{"compound": "Mn2Ga2S5", "space_group": "#164", "method": "r2SCAN+rVV10", "remark": "or more", "effective hole mass mh* along the direction of largest mass [mₑ]": 50}
{"compound": "HfTiSi2", "space_group": "Amm2", "method": "LDA", "volume per atom [Å3/atom]": 15.3}
{"compound": "CaPtSn", "space_group": "#62", "method": "r²SCAN", "energy width of the hyperbolic regime [eV]": 0.00, "CIELAB chroma": 14, "perceptual lightness L*": 73, "a*": 13, "b*": 5, "minimum plasma frequency over polarization directions [eV]": 3.10}
{"compound": "GeSb3Te5I", "space_group": "#160", "method": "r2SCAN+D4", "energy above the convex hull of competing phases [meV per atom]": 7}